Simulation summary

r²SCAN run on ScPtSn (space group P-62m) finished: real permittivity ε′ at 633 nm = 12, optical dielectric constant (imaginary part, 633 nm) = 20